Simulation summary

HSE06 hybrid DFT predicts that Ti$_4$NiCu (space group P4/mmm) has an average volume per atom of 14.9 Å³ per atom. DFT (PBEsol) gives Y$_5$Ir$_2$ (space group C2/c) an average volume per atom of 25.4 Å³ per atom. PET-OMat-S (machine-learned potential) predicts that Ta$_5$Mn$_4$Fe (space group P4/mmm) has an average volume per atom of 14.3 Å³ per atom. DFT (PBEsol) gives Mg$_2$Y$_6$C (space group C2/m) an average volume per atom of 26.6 Å³ per atom.